Calculations on EuRh2Si2 (space group No. 139) with DFT (r2SCAN) yield a shear modulus of elasticity of 86.5 GPa, a Young's modulus of elasticity of 210 GPa, a Poisson's ratio (μ) of 0.22, a mass density of 8.05 g/cm^3, a bulk modulus B of 120 GPa and an AU of 0.37.
Calculations on MgRh4ZnZr2 (space group No. 166) with DFT (r2SCAN) yield a shear modulus of elasticity of 70.1 GPa, a Young's modulus of elasticity of 186 GPa, a Poisson's ratio (μ) of 0.32, a mass density of 9.03 g/cm^3, a bulk modulus B of 175 GPa and an AU of 0.12.
Experimentally, Al2Ca3 (amorphous) has a density of 1.96 g/cm³. Calculations on Al2Ca3 (space group No. 15) with DFT (r2SCAN) yield a shear modulus of elasticity of 18.9 GPa, a Young's modulus of elasticity of 47.8 GPa, a Poisson's ratio (μ) of 0.27, a mass density of 1.99 g/cm^3, a bulk modulus B of 33.7 GPa and an AU of 1.5.
With DFT (r2SCAN), we obtain for Mn2Ga2Ge (space group C2/m) a shear modulus of elasticity of 47.7 GPa, a Young's modulus of elasticity of 117 GPa, a Poisson's ratio (μ) of 0.22, a mass density of 6.81 g/cm^3, a bulk modulus B of 70.3 GPa and an AU of 1.0.
With DFT (r2SCAN), we obtain for B2Co9Si4 (space group No. 121) a shear modulus of elasticity of 121 GPa, a Young's modulus of elasticity of 310 GPa, a Poisson's ratio (μ) of 0.28, a mass density of 7.39 g/cm^3, a bulk modulus B of 238 GPa and an AU of 0.01.
With r²SCAN+rVV10, we obtain for AgIn5Se8 (space group P-42m) a shear modulus of elasticity of 15.3 GPa, a Young's modulus of elasticity of 39.8 GPa, a Poisson's ratio (μ) of 0.30, a mass density of 5.52 g/cm^3, a bulk modulus B of 33.4 GPa and an AU of 1.4.
Calculations on MgS2Zn (space group No. 33) with DFT (r2SCAN) yield a shear modulus of elasticity of 26.1 GPa, a Young's modulus of elasticity of 69.5 GPa, a Poisson's ratio (μ) of 0.33, a mass density of 3.02 g/cm^3, a bulk modulus B of 68.2 GPa and an AU of 0.12.
With DFT (r2SCAN), we obtain for Cu4Ga2Y3 (space group No. 12) a shear modulus of elasticity of 36.5 GPa, a Young's modulus of elasticity of 95.8 GPa, a Poisson's ratio (μ) of 0.31, a mass density of 6.50 g/cm^3, a bulk modulus B of 81.8 GPa and an AU of 0.42.